Simulation summary

## Ra2ZnSb2 in Ibam
r2SCAN+rVV10 results
average Bader volume per Ra atom: 35.6 Å³
average Bader volume per Zn atom: 17.3 Å³
average Bader volume per Sb atom: 50.6 Å³

## Ru4Tm3Ge13 in Pm-3n
r2SCAN results
average Bader volume per Tm atom: 15.3 Å³
average Bader volume per Ru atom: 18.2 Å³
average Bader volume per Ge atom: 18.4 Å³